Calculated properties

hexagonal InGaO₃
functional: DFT (r2SCAN)
electron effective mass m*: 0.23 m₀

NaBiF6 (R-3)
functional: r2SCAN+rVV10
electron effective mass m*: 1.28 m₀

orthorhombic HfSnO₄ (Pmmm, orthorhombic)
functional: r2SCAN+rVV10
electron effective mass m*: 0.34 m₀

trigonal LiAsTeO₆ (P312, trigonal)
functional: r2SCAN+rVV10
electron effective mass m*: 0.48 m₀

triclinic Be₃Ga₇AlI₁₆ (P1, triclinic)
functional: r2SCAN+rVV10
electron effective mass m*: 0.71 m₀

rhombohedral PbMg(BO₃)₂ (R3̄, rhombohedral)
functional: DFT (r2SCAN)
electron effective mass m*: 0.95 m₀

triclinic TeClF₅ (P1, triclinic)
functional: r2SCAN+rVV10
electron effective mass m*: 1.16 m₀

cubic Cs₂TiI₆ (Fm3̄m, cubic)
functional: r2SCAN+rVV10
electron effective mass m*: 2.05 m₀

ilmenite MgSnO₃
functional: r2SCAN+rVV10
electron effective mass m*: 0.33 m₀

rhombohedral RbSbF₆ (R3̄, rhombohedral)
functional: r2SCAN+rVV10
electron effective mass m*: 0.84 m₀

monoclinic Y(TeO₃)F (P2₁/m, monoclinic)
functional: r2SCAN+rVV10
electron effective mass m*: 1.42 m₀

cubic MgWO₄ (F4̄3m, cubic)
functional: DFT (r2SCAN)
electron effective mass m*: 2.93 m₀

tetragonal TiGeSi₂O₈ (P4̄m2, tetragonal)
functional: r2SCAN+rVV10
electron effective mass m*: 3.31 m₀